First-principles data

Q: What does r2SCAN meta-GGA give for La5MgPdCu (Amm2, No. 38)?
A: The net moment is 0.09 μB/atom.

Task: estimate the r2SCAN+rVV10 result for Li2ZnCl4 (I-42m).
Answer: lowest optical vibration at Γ 87 cm⁻¹, highest vibration at Γ, with the longitudinal shift 427 cm⁻¹ and mean frequency of the polar vibrations 186 cm⁻¹

Task: estimate the r2SCAN with independent particles and HSE06's gap, at 589 nm result for Ba2SrSn2O7 (I4/mmm, No. 139).
Answer: birefringence at 589 nm, if that lies below the direct gap 0.023 and refractive index at 589 nm, if that lies below the direct gap 1.97

Task: estimate the r2SCAN meta-GGA result for SrAu (Pm-3m, No. 221).
Answer: net moment 0.00 μB/atom